First-principles data

HSE06 run on ordered Ca₂Mg₀.₅Cd₀.₅PAs (Cm) (remark: doubtful: it includes the strain energy of another functional's geometry) finished: mixing energy relative to Ca₂MgPAs and Ca₂CdPAs in the Cmc21 structure = 0.337 meV per atom